Calculated properties

crystal; case; method; remark; number of conduction-band electrons per donor
Zn2SnO4 (P4122) with W on 6.25% of the Sn sites (7.7×10²⁰ cm⁻³); periodic array of neutral dopants, at the undoped r2SCAN lattice, no spin-orbit coupling; TASK on r²SCAN geometries; "not checked against measurements; one dopant per cell can't show mixed charge states; dopant states pin the Fermi level, so the carrier count is an estimate"; 0.41
2H-WSe2 (P63/mmc) substitutionally doped with bromine to 6.7×10²⁰ cm⁻³ (2.08% of the selenium sites); layered bulk crystal, periodic neutral dopants, pristine r2SCAN+rVV10 cell, no SOC; TASK on r²SCAN+rVV10 geometries; "not checked against measurements; one dopant per cell can't show mixed charge states"; 1